r²SCAN gives Fe2Ru9Pd (space group P4/mmm) (remark: doubtful) a computed bandgap energy of 0.00 eV.